| compound | functional | valence band offset of Cu3VSe4 with respect to Ag2ZnSnS4 [eV] | conduction band offset of Cu3VSe4 with respect to Ag2ZnSnS4 [eV] |
|---|---|---|---|
| sulvanite-type Cu3VSe4(100)/stannite-type Ag2ZnSnS4(001) interface | r²SCAN+rVV10 with HSE06 band edges | 0.19 | 0.56 |